First-principles data

- TlAgGeTe3 [Cc], (110) surface: r2SCAN meta-GGA (remark: perhaps lowered by a distortion) specific surface energy 0.12 J/m2
- Hf3 O8 Sr2 [C2/m], (311̄) surface: r2SCAN meta-GGA specific surface energy 0.90 J/m2
- Pt1 Rb2 Se2 [Immm], (110) surface: r²SCAN+rVV10 specific surface energy 0.36 J/m2
- Ca5 Rh1 Sm2 [C2/m], (100) surface: GGA-PBEsol specific surface energy 0.56 J/m2